{"compound": "tetragonal Mn₃Au₅", "space_group": "P4/mmm, no. 123", "method": "r²SCAN", "intraband plasma frequency [eV]": 5.15, "RMS Fermi velocity [×10⁵ m/s]": 7.23, "resistivity–mean free path product (ρλ) [×10⁻¹⁶ Ω m²]": 14.1, "ħω_p,min [eV]": 3.51, "plasma frequency along the direction where it is highest [eV]": 5.80, "resistivity–mean free path product along the best axis [×10⁻¹⁶ Ω m²]": 11.5}